hexagonal Sc3Ir2Ag3 (P-62m); HSE06; atomic volume: 18.5 Å³/atom